Computed values

## Pt₃SSe₅, sheet
DFT-PBEsol results
conduction-band effective mass: 0.32 m_e